First-principles data

r2SCAN gives Cr3Ga4 (space group C2/m, monoclinic) an elastic tensor component C11 of 154 GPa, an elastic tensor component C12 of 33.5 GPa, an elastic tensor component C13 of 42.1 GPa, an elastic tensor component C22 of 139 GPa, an elastic tensor component C23 of 46.7 GPa and an elastic tensor component C33 of 139 GPa. r2SCAN gives Ir2CuAl8 (space group Immm, orthorhombic) an elastic tensor component C11 of 267 GPa, an elastic tensor component C12 of 75.7 GPa, an elastic tensor component C13 of 132 GPa, an elastic tensor component C22 of 194 GPa, an elastic tensor component C23 of 93.1 GPa and an elastic tensor component C33 of 244 GPa. r²SCAN+rVV10 gives Tl3Sr2UTe6 (space group C2/m, monoclinic) an elastic tensor component C44 of 22.4 GPa, an elastic tensor component C55 of 23.6 GPa, an elastic tensor component C66 of 16.2 GPa, an elastic tensor component C15 of -8.9 GPa, an elastic tensor component C25 of 9.7 GPa and an elastic tensor component C35 of 0.4 GPa. r2SCAN predicts that HgZnS2 (space group Cm, monoclinic) has an elastic tensor component C11 of 112 GPa, an elastic tensor component C12 of 40.3 GPa, an elastic tensor component C13 of 51.2 GPa, an elastic tensor component C22 of 101 GPa, an elastic tensor component C23 of 55.2 GPa and an elastic tensor component C33 of 102 GPa.